Simulation summary

1. LiMg$_{2}$In$_{3}$ [P4/mmm], spin-orbit: if heavy: phonons alone in r2SCAN, at 300 K resistivity due to phonon scattering at room temperature, calculated with the r2SCAN functional and any correction for spin-orbit interaction 7.35 uOhm cm, r2SCAN electron mean free path at room temperature, including any spin-orbit correction 14.0 nm
2. Cs8AuIn8Ga3 [R-3c]: DFT (r2SCAN) ρ 4.66 g/cc, decomposition energy ΔE$_{d}$ (compound minus competing phases) 3 meV per atom, cohesive energy 2.12 eV per atom
3. Ge1 Mn1 O5 Ti1 [Pnma]: r2SCAN+U theoretical smallest direct band-gap energy E$_{g}$,dir 2.48 eV, theoretical band gap with SOC 2.47 eV
4. Au$_{5}$ZnSi [P4/mmm]: DFT (r2SCAN) ρ 14.94 g/cc, decomposition energy ΔE$_{d}$ (compound minus competing phases) 34 meV per atom, cohesive energy 3.38 eV per atom, N(E$_{F}$) 0.31 per eV per atom
5. CuAu3Ga2Al2Te8 [P-4]: r2SCAN+rVV10 bulk modulus B 58 GPa
6. Ba$_{2}$RuO$_{5}$ [I4mm]: hybrid DFT (HSE06) theoretical E$_{gap}$ 2.02 eV
7. LiZnGaN2 [P-4m2]: hybrid DFT (HSE06) net magnetization 0.00 μB per atom
8. Ti4C3N [R-3m]: DFT (r2SCAN) electrical resistivity due to phonon scattering at room temperature in the direction of highest conductivity (r²SCAN plus any spin-orbit coupling correction) 11.97 uOhm cm
9. Cu$_{2}$CdP$_{8}$ [P1]: Boltzmann equation in r2SCAN+rVV10 relative coherence contribution to the lattice thermal conductivity at room temperature (BTE, r2SCAN) 7.27 %, κ$_{L}$ anisotropy (max/min) at room temperature from the r²SCAN phonon BTE 1.44, minimum principal component of κ$_{ph}$(300 K) from the BTE at the r²SCAN level 1.81 W/m·K, mean relative spectral width of the phonon modes at room temperature from Boltzmann transport theory at the r²SCAN level 2.67 %, average lattice thermal conductivity at room temperature from the Boltzmann transport equation with r2SCAN 2.25 W/m·K
10. CaB$_{2}$O$_{4}$ (calcium metaborate) [P6$_{3}$]: DFT (LDA) ρ 3.46 g/cc; vs observed: CaB2O4 (calciborite, Pccn): density 2.88 g/cm³
11. Mg$_{16}$Cr$_{3}$S$_{19}$ [R3]: harmonic phonons (r2SCAN, with PBEsol+U's Born charges) lowest zone-center optical phonon frequency from r2SCAN (imaginary modes shown as negative) 78 cm⁻¹, ω$_{max}$(Γ) (r2SCAN, no LO-TO splitting) 348 cm⁻¹, lowest phonon frequency at cell-doubling wave vectors from r2SCAN (negative values denote imaginary modes) 55 cm⁻¹, max. imag. phonon freq. (r2SCAN, listed as negative, 0 if none) 0 cm⁻¹, phonon cutoff frequency from r2SCAN 377 cm⁻¹, phonon DOS centroid (r2SCAN) 222 cm⁻¹
12. Li$_{2}$MgGa [P$\bar{4}$3m]: DFT (r2SCAN) net magnetization 0.00 μB per atom
13. HfSnO$_{4}$ [P2/m], temperature: 300, mass of: Hf, mass: 118.7: Boltzmann equation in PET-MAD, on a structure that the potential relaxed and DFT didn't, with Hf's mass set to 118.7 coherence fraction κ$_{C}$/κ$_{L}$ at room temperature (MLIP, BTE, one element's mass changed) 2.72 %, MLP-BTE ratio of four-phonon to total scattering for heat-conducting modes at room temperature, with the mass of one atomic species altered 4.3 %, κ-weighted median phonon MFP at room temperature with mass substitution on one element (Boltzmann transport, ML force field) 56.1 nm, κ$_{L}$ along a at room temperature (MLIP + BTE, one element's mass changed) 20.48 W/m·K, b-axis lattice thermal conductivity κ$_{lat}$ at room temperature with mass substitution on one element (machine-learned interatomic potential, phonon BTE) 29.71 W/m·K, c-axis κ$_{L}$ at room temperature (MLIP, phonon BTE, one element's mass modified) 22.80 W/m·K
14. (As$_{2}$)(S$_{6}$)$_{2}$(As$_{4}$O$_{6}$)$_{2}$ [R$\bar{3}$m]: the Bethe-Salpeter equation (on r2SCAN's bands) Bethe-Salpeter binding energy E$_{b}$ of the first singlet exciton 1.870 eV, splitting between the lowest singlet and the lowest bright exciton 1475 meV, energy of the first non-dark singlet exciton relative to the lowest singlet 1475 meV, E(S$_{1}$) − E(T$_{1}$) 1010.6 meV
15. Th3P4-type Th$_{3}$As$_{4}$: hybrid DFT (HSE06) formation enthalpy -1.55 eV per atom
16. BiSiBO$_{5}$ [P3$_{1}$]: hybrid DFT (HSE06) theoretical smallest direct band-gap energy E$_{g}$,dir 5.43 eV
17. Ra$_{2}$SiO$_{4}$ [P$\bar{3}$m1]: DD-RSH-CAM with spin-orbit coupling theoretical E$_{gap}$ 6.42 eV
18. half-Heusler titanium nickel tin: AMSET without the carriers' screening of phonons (r2SCAN's bands fitted to HSE06's, with spin-orbit coupling) ratio of POP to total scattering rate for electrons in the pristine crystal at T = 600 K 95 %, AMSET n-type PF_best/PF_worst at 600 K and the optimal doping for the best axis 1.0, AMSET power factor at 600 K and optimal electron doping along the most favourable axis 75.1 μW/(cm K²), electrical conductivity at an electron concentration of 10¹⁹ cm⁻³ and 600 K (AMSET) 111 S/cm, AMSET carrier mobility at an n-type doping level of 10¹⁹ cm⁻³ and T = 600 K 69 cm2/V·s
19. Y2RhIrTe2 [I-42d]: hybrid DFT (HSE06) theoretical smallest direct band-gap energy E$_{g}$,dir 0.49 eV
20. Th3P4-type Nd$_{3}$Se$_{4}$: r2SCAN+rVV10 atomic volume 25.2 Å3/atom
21. MnFe$_{2}$TiO$_{6}$ [R3]: r2SCANh theoretical E$_{gap}$ 1.64 eV
22. CaHfZrN$_{3}$ [P3m1]: DFT-PBEsol ρ 7.86 g/cc, decomposition energy ΔE$_{d}$ (compound minus competing phases) 2 meV per atom, N(E$_{F}$) 0.19 per eV per atom
23. BN (boron nitride) [P6$_{3}$/mmc]: an optimally tuned hybrid (PBE-based) theoretical energy difference ΔE$_{g}$ between the smallest direct and fundamental band gaps using the optimally tuned (OT) hybrid 0.02 eV, tuned short-range exact-exchange mixing parameter 31.4 %, Wannier function spread (tuning orbital) 1.33 Å²
24. Li2LaAlSe4 [I-42m]: DFT (r2SCAN) largest squared coupling factor of the longitudinal thickness mode 0.0 %, maximum longitudinal piezoelectric strain coefficient 0.9 pC/N, maximum longitudinal piezoelectric constant e$_{33}$ 0.04 C/m², maximum e$_{31}$,f 0.33 C/m², maximum longitudinal piezoelectric voltage coefficient 6.4 mV m/N, (e$_{31}$,f²/ε)_max 0.7 GPa
25. Pb$_{2}$GeS$_{4}$ [P2$_{1}$]: DD-r2SCANH with spin-orbit coupling E$_{g}$^dir − E$_{g}$ (DD-r2SCANH) 0.21 eV
26. CsYZnTe$_{3}$ [Cmcm]: hybrid DFT (HSE06) theoretical E$_{gap}$ 2.19 eV
27. BaZn3S4 [I-42m]: DFT (r2SCAN) (remark: without LO-TO splitting) highest Γ-point phonon frequency 342 cm⁻¹
28. Pd4Be7Si [P-3m1]: PBEsol with the coupling to phonons linear specific heat coefficient 12.29 mJ/(mol K²)
29. CsCuTeSe$_{3}$ [P2$_{1}$3]: DFT (r2SCAN) shear modulus 4 GPa, E-modulus 11 GPa
30. CuBe$_{2}$BS$_{4}$ [I$\bar{4}$2m]: hybrid DFT (HSE06) theoretical E$_{gap}$ 3.39 eV
31. cuprite copper(I) oxide: Boltzmann transport with scattering in proportion to the density of states (r2SCAN's bands fitted to HSE06's, with spin-orbit coupling) n-type Seebeck coefficient S (n = 10²¹ cm⁻³, T = 600 K, τ⁻¹ ∝ DOS) -29 μV/K, thermoelectric power for 10²¹ holes/cm³ at 600 K assuming a relaxation time inversely proportional to the density of states 53 μV/K
32. LiCdIn2 [P4/mmm]: DFT (r2SCAN) ρ 6.66 g/cc, decomposition energy ΔE$_{d}$ (compound minus competing phases) 14 meV per atom, cohesive energy 2.05 eV per atom, N(E$_{F}$) 0.33 per eV per atom